DFT results

Q: What does GW (G0W0@PBEsol) give for RbLiZrF6 [P312] (with the lattice vectors of RbLiTiF6)?
A: The computed Eg^dir is 11.10 eV.

Task: estimate the B1WC result for BGaAl3As5 [Imm2].
Answer: computed Eg^dir 1.635 eV

Task: estimate the hybrid DFT (HSE06) result for Ag3SO4F [P-43m] (ε = -3% along [110], all other strain components zero).
Answer: computed Eg^dir 3.766 eV, elastic strain energy 3.041 meV atom⁻¹ and uniaxial stress (tension positive) -2.354 GPa

Q: What does DFT (PBEsol) give for CdAlSbS [R3m]?
A: The computed Eg^dir is 0.185 eV.